PET-OMat-S (machine-learned potential) predicts that the (11-20) surface of CuPt-ordered InP0.5As0.5 (4.3 Å thin film) has a surface formation energy of 0.41 J/m^2. PBE+D3 gives the (001) surface of LaB12 (Fm-3m) (11.4 Å film) a work function Φ of 4.88 eV. GGA-PBE gives the (001) surface of ZrSnO4 (I4_1/amd) (3.4 Å thin film) a calculated E_g of 0.90 eV. SevenNet-0+D3(BJ) (machine-learned potential) gives ZrTi3S7O (Cm) (remark: doubtful: the cell and its end members may not have kept one structure) an enthalpy of mixing ΔH_mix from the Cm end members ZrTi3O8 and ZrTi3S8 of 44.05 meV per atom. GGA-PBE predicts that the (001) surface of MgCuO2 (I4_1/amd) (4.5 Å thin film) has a surface formation energy of 0.62 J/m^2. PBE+D3 gives a free-standing 2D crystal of AlBN2 (remark: doubtful: the cell and its end members may not have kept one structure) a mixing energy relative to isostructural BN and AlN sheets of 292.4 meV per atom. GGA-PBE gives the (11-20) surface of MnBi (P6_3/mmc) (6.5 Å thin film) a work function Φ of 4.12 eV. MACE-MPA-0 (machine-learned potential) gives the (001) surface of MoRuNi (C2/m) (18.0 Å thin film) a surface formation energy of 2.92 J/m^2. PBEsol+D3 gives Hg2ZnTe3 (Imm2) a volume per atom of 30.7 Å3/atom. r²SCAN gives the point defect Zn(In) in Sc6CdIn (P-6m2) (sublattice concentration 1/6) (remark: doubtful) a DOS within ~0.4 eV of E_F of 1.226 states/eV per atom. HSE06@PBE gives a free-standing 2D crystal of WSTe (remark: doubtful) a conduction band minimum below the vacuum level of 2.83 eV. r²SCAN predicts that the (100) surface of AuCuSn8 (C222) (10.0 Å thin film) has a calculated E_g of 0.00 eV.